Simulation summary

| compound | symmetry | functional | remark | squared free-carrier (Drude) plasma energy [eV²] |
|---|---|---|---|---|
| Li₂PdAl | F-43m | r²SCAN | not checked against measurements | 58.0 |